CsNiNpSe3 (P21/m) / r2SCAN+rVV10 / average volume per atom: 30.5 A^3/atom
VAuGa (C2/m) / r2SCAN / magnetic moment per atom: 0.00 Bohr magnetons per atom
KAg2Hg2F7 (Imm2, No. 44) / r2SCAN / E_above_hull: 62 meV per atom / cohesion energy: 2.77 eV atom⁻¹ / ρ: 6.45 g/cm3 / formation enthalpy with spin-orbit coupling: -1.627 eV atom⁻¹
C4H5O4NS (P-1, No. 2) / r2SCAN+SOC / SOC-induced valence-band spin splitting: 0.00 meV / valence-band spin-splitting constant: 0.00 eV Å / spin-orbit-induced spin splitting in the conduction band: 0.00 meV / conduction-band spin-splitting constant α: 0.00 eV Å
AgSe2 (C2/m, No. 12) / r2SCAN+rVV10 / unscreened free-electron (Drude) plasma energy: 2.18 eV / smallest principal Drude plasma energy ħω_p: 0.98 eV / lowest-energy plasmon: 17.22 eV / α_s (opaque sample): 57 % / T_vis of a 10 nm film: 53 % / width of the energy range where the principal components of Re ε differ in sign: 0.03 eV
Ra2MgNpO6 (Fm-3m) / r2SCAN / magnitude of the Np spin magnetic moment with spin-orbit coupling: 0.95 Bohr magnetons
PtCd2Ga (P63/mmc, No. 194) / r2SCAN / mean Bader charge on platinum atoms: -1.23 e / mean Bader charge on cadmium atoms: 0.38 e / mean Bader charge on gallium atoms: 0.46 e
scandium bromide (ScBr3) (R-3, No. 148) / HSE06 / calculated electronic band gap: 4.17 eV; vs lab value: optical gap 3.5 eV (p to d band edge, approximate, optical absorption)
Sr3Pt4Sn4 (I-43m, No. 217) / r2SCAN / CIELAB lightness L*: 79 / a* (CIELAB colour): 1 / CIELAB b*: 5 / colour coordinate C* (CIELAB): 5
Mg2ScCr3Se8 (R-3m, No. 166) / r2SCAN shifted to the HSE06 gap / long-wavelength refractive index: 2.74 / optical dielectric constant: 7.50 / 589 nm refractive index: 3.25 / Δn(λ → ∞): 0.031 / birefringence value (Δn) at λ = 589 nm: 0.025 / threshold energy for direct absorption of 1 per micrometer: 2.20 eV
Zr3O (R32, No. 155) / r2SCAN / distance between the nearest zirconium and oxygen atoms: 2.27 Å
AgIn2 (Fm-3m, No. 225) / r2SCAN / shear modulus of elasticity: 17.3 GPa / Young's modulus E: 46.9 GPa / Poisson's ratio (μ): 0.36 / ρ: 7.74 g/cm3 / modulus of hydrostatic compression: 55.1 GPa / A^U: 0.33